BaGeIrSn₂ (space group I4mm), 193Ir Mössbauer spectroscopy by r²SCAN -> Ir isomer shift relative to Ir metal -0.16 mm/s
BMgPd₂Rh (space group P4/mmm) by r²SCAN -> Bader volume averaged over Mg sites 6.0 Å³, Bader volume averaged over Rh sites 19.6 Å³, Bader volume averaged over Pd sites 19.1 Å³, Bader volume averaged over B sites 6.1 Å³
La₂Ni₂Zn (space group Cmmm) by r²SCAN -> La 5d orbital occupancy per atom 2.5, occupied La 5d band centre relative to E_F -2.08 eV, La 4f orbital occupancy per atom 0.2, occupied La 4f band centre relative to E_F -1.48 eV, Ni 3d orbital occupancy per atom 8.9, occupied Ni 3d band centre relative to E_F -1.79 eV
BiCa₄Ir (space group C2/c) by r²SCAN -> total magnetic moment per atom 0.0 μB per atom
VNi6Cu (space group P-6m2) by r²SCAN -> V-3d N(E_F) per eV per V atom 0.57, Ni-3d N(E_F) per eV per Ni atom 0.81, Cu-3d N(E_F) per eV per Cu atom 0.23
Br₉In₇ (space group Pa3̄) by r2SCAN+SOC -> spin splitting ΔE_VB 0.00 meV, VB spin-splitting coefficient α 0.00 eV Å, conduction band spin-splitting energy 0.00 meV, SOC-induced spin-splitting parameter α (conduction band) 0.00 eV Å
Ba₂CaIrO₆ (space group Fm3̄m) by r²SCAN -> total magnetic moment per atom 0.0 μB per atom
LaMo₄Na₅O₁₆ (space group I4₁/a) by r²SCAN -> ratio of bulk to shear moduli (K/G) 2.44, speed of sound (longitudinal) 4.54 km/s, S-wave velocity V_S 2.34 km/s, mean sound speed 2.62 km/s, Debye characteristic temperature 317 K, κ_ph,min 0.85 W/mK
C₁₄H₁₄O₅ (space group P1̄) by r2SCAN+rVV10 -> NN C–H separation 1.07 angstrom, NN C–O separation 1.21 angstrom, C–C nearest-neighbor distance 1.37 angstrom
Ag₂BaF₆Zn (space group P2₁/c) by r2SCAN shifted to the HSE06 gap -> refractive index at 18° from [001] at a wavelength of 589 nm 1.62, refractive index at 589 nm in a direction 17° from the a axis 1.63, real part of the refractive index for E ∥ b at 589 nm 1.64
CSi₃Ti₅ (space group P6₃/mcm) by r²SCAN -> electronic DOS at the Fermi energy 0.57 per eV per atom
AuPd₂Y₃ (space group P2₁/m) by r²SCAN -> ħω_p 2.94 eV, Fermi-surface rms average of v_F 3.40 ×10⁵ m/s, bulk resistivity × electron mean free path 21.0 ×10⁻¹⁶ Ω m², min. plasma freq. 2.41 eV, maximum Drude plasma frequency 3.40 eV, resistivity × MFP along the best axis 16.6 ×10⁻¹⁶ Ω m²
Pd₅Sr₆ (space group Immm) by r²SCAN -> σ_abs/V for a small spherical nanoparticle in water at λ = 400–700 nm 33 μm²/μm³, σ_abs/V for a small spherical nanoparticle in water at λ = 700–1350 nm 6.3 μm²/μm³
Hf₃N₈TaTi₄ (space group R3̄m) by r²SCAN -> Bader volume averaged over Hf sites 10.5 Å³, Bader volume averaged over Ti sites 8.2 Å³, Bader volume averaged over Ta sites 11.1 Å³, Bader volume averaged over N sites 11.5 Å³
Al₄Cu₈Y (space group I4/mmm) by r²SCAN -> Bader volume averaged over Y sites 14.7 Å³, Bader volume averaged over Cu sites 16.3 Å³, Bader volume averaged over Al sites 9.0 Å³
SnTe₃Ti (space group Pnma) by r2SCAN+rVV10 -> heat of formation -0.6 eV/atom